{"compound": "KRbMgZn2Se4", "space_group": "Cm", "method": "GGA-PBEsol", "mean electronic relative permittivity": 5.413, "long-wavelength refractive index (mean over directions)": 2.327}
{"compound": "CrGa2S4", "space_group": "P-3m1", "method": "r2SCAN+rVV10", "lattice constant a [Å]": 3.667, "lattice constant c [Å]": 12.15, "density [g/cm³]": 3.753, "mean distance to the nearest neighbour [Å]": 2.296, "shortest distance from Cr to its first shell of neighbours [Å]": 2.478, "longest distance from Cr to its first shell of neighbours [Å]": 2.478, "measured": "CrGa2S4 (spinel, Fd-3m): density = 4.31 g/cm³ (X-ray density)"}
{"compound": "Sn2Ge2S2TeSe", "space_group": "Pm", "method": "vdW-DF3-opt1", "volume [Å³ per atom]": 25}
{"compound": "Re2CoGa", "space_group": "F-43m", "system": "on the lattice of Mn2CoGa", "method": "SevenNet-l3i5 (machine-learned potential)", "lowest optical phonon at the zone centre (negative if imaginary) [cm⁻¹]": 138.1}
{"compound": "AlGaTe3", "space_group": "P2_1/m", "method": "HSE06+D3(BJ)", "theoretical smallest direct gap [eV]": 1.125}
{"compound": "CsSbF6", "space_group": "Fm-3m", "method": "PET-MAD-S 1.6 (machine-learned potential)", "energy of formation [eV per atom]": -2.7}
{"compound": "SrW2O6", "space_group": "C2/m", "system": "-1.5% biaxial strain in the (001) plane", "method": "r²SCAN", "theoretical band gap [eV]": 1.6}
{"compound": "Ba3Hf2ZrO9", "space_group": "Cmmm", "method": "GGA-PBEsol", "mean electron mass [electron masses]": 0.48}